DFT results

At the r2SCAN meta-GGA level, 1T-CoTe2 (remark: doubtful: it includes the strain energy of another functional's geometry) shows a formation energy of -0.16 eV per atom. Measurements on CoTe2 (Pnnm) find a formation enthalpy of -19.5 kcal/mol (measured at 603-723 K, corrected to 298 K with estimated heat capacity change, emf cell).

According to GFN1-xTB (tight binding), In2GaP3 (No. 156) has a volume of 24.9 Å³ per atom.